Calculations on TlTmTe<sub>2</sub> in R-3m with PBEsol (remark: not the ground state) yield an average volume per atom of 32.4 A^3/atom.
Calculations on GeSbTe<sub>3</sub> in R3m (+4.5% biaxial strain in the (0001) plane) with r2SCAN+rVV10 (remark: doubtful) yield a strain energy of 24.60 meV/atom.
Calculations on ordered Cs<sub>0.5</sub>Rb<sub>0.5</sub>F<sub>2</sub> in I4<sub>1</sub>/amd with r2SCAN+SOC (remark: doubtful) yield an electron band mass of 3.84 mₑ.
With r2SCAN, we obtain for Co2NiGa3 in P4/mmm (-0.5% biaxial strain in the (001) plane) a density of states within about 0.2 eV of the Fermi energy of 0.434 states/eV per atom, a strain energy of 0.081 meV/atom and an average in-plane normal stress (+ tensile, − compressive) of -0.466 GPa.
Calculations on WNb in Amm2 (-0.8% uniaxial strain along [001]) with PBEsol yield a density of states within about 0.2 eV of the Fermi energy of 0.614 states/eV per atom, a strain energy of 0.799 meV/atom and an axial stress under uniaxial loading (tensile positive) of -1.783 GPa.
With r2SCAN+rVV10, we obtain for GaSnAgF<sub>6</sub> in P3 (+0.75% biaxial strain in the (0001) plane) a strain energy of 0.299 meV/atom and an average in-plane normal stress (+ tensile, − compressive) of 0.895 GPa.
With r2SCAN, we obtain for M'-type TaLuO<sub>4</sub> a directionally averaged hole effective mass (harmonic mean) of 2.019 mₑ and a median photon energy of the optical transitions of 9.289 eV.
Calculations on C in C2/m with vdW-DF2 yield an electron band mass of 0.47 mₑ. Experimentally, C (diamond, Fd-3m) has an electron mass of 0.386 m_e (single crystal, conductivity, time-resolved cyclotron resonance).
With r2SCAN+rVV10, we obtain for Zn<sub>2</sub>SnSeS<sub>2</sub> in C2/m (on the lattice of SnNi2SeS2) a density of states within about 0.4 eV of the Fermi energy of 0.131 states/eV per atom.
Calculations on CrFeIr2 in Pmmm (+3% biaxial strain in the (001) plane) with HSE06 yield a density of states within about 0.2 eV of the Fermi energy of 0.450 states/eV per atom and a spin polarization near E<sub>F</sub> of -26.40 %.
Calculations on NiO in Cmce (on the lattice of CuO) with SCAN yield a magnetization M of 1.00 μB per atom.
Calculations on Mg2Sn2P3Sb in C2 with HSE06 yield a calculated energy gap of 1.51 eV.
With PET-OMat-S (machine-learned potential), we obtain for Pt<sub>6</sub>TiMg in P4/mmm a Hill shear modulus of 92.59 GPa, a VRH Young's modulus of 241.6 GPa, an elastic tensor component C<sub>11</sub> of 293.3 GPa, an elastic tensor component C<sub>12</sub> of 162.4 GPa, an elastic tensor component C<sub>13</sub> of 162.9 GPa and an elastic tensor component C<sub>33</sub> of 294.2 GPa.
With vdW-DF-cx, we obtain for cubic Rb<sub>2</sub>TeBr<sub>6</sub> an average volume per atom of 34.5 A^3/atom.
Calculations on TaNbTi4Mo2 in P-4m2 with PET-OMat-S (machine-learned potential) yield an incompressibility of 148 GPa.
With PBEsol, we obtain for MoLiRbO<sub>4</sub> in P31c (-0.5% biaxial strain in the (0001) plane) a strain energy of 0.246 meV/atom and an average in-plane normal stress (+ tensile, − compressive) of -0.227 GPa.